Computed values

Formula & Space group & System & Functional & Density of states within about 0.4 eV of the Fermi level [states/eV per atom] \\
\hline
GeSiC & P1 & neutral Ge vacancy (site 1 of 4), 48-atom cell & optPBE-vdW & 0.131 \\